DFT results

At the PBEsol level, Fe1 Mn1 Zr1 (space group Imma, No. 74) shows a net magnetization of 0.72 μB per atom.
At the r²SCAN level, Co1 Hf1 P1 (space group F-43m, No. 216) shows a crystallographic density D_x of 9.95 g/cm³, an energy above the lowest-energy combination of other phases of 163 meV per atom and a cohesive energy (E_coh) of 5.76 eV atom⁻¹.
At the HSE06 level, Cs2CdI4 (space group Fd-3m) shows a computed smallest direct band-gap energy E_g,dir of 3.62 eV.
At the spin-polarised G0W0 from r2SCAN level, Fe1 Mn1 O2 (space group C2/m, No. 12) (start: r²SCAN) shows an E(lowest empty d) − E_CBM (G0W0, r2SCAN starting point) of 0.77 eV.
At the r²SCAN level, Ag1 Co1 Cs3 O4 (space group P1, No. 1) shows a mean atomic volume of 23.9 Å3/atom.
At the r2SCAN+U fit to orders level, F8 Fe1 Ge1 (space group C2/m, No. 12) (transition: Néel) shows a Curie-Weiss temperature from energy mapping of -29 K, a magnon bandwidth from energy mapping of 4 meV and a magnon velocity v_m by energy-mapping analysis of 2.1 km/s.
According to r²SCAN, Na2 Tl5 (space group P4/mbm, No. 127) has a net magnetization of 0.00 μB per atom.
At the r²SCAN level, Al2SiO4F2 (space group Pnma) shows a net magnetization of 0.00 μB per atom.